Computed values

Formula, Symmetry, Case, Method, Remark, Specific surface energy [J m-2]
ThFe2Co3, Cmmm, (041) surface, r²SCAN, perhaps lowered by a distortion, 1.9
Y2Ni12Si7, P-6, "(10-10) surface, no spin", r²SCAN, -, 1.8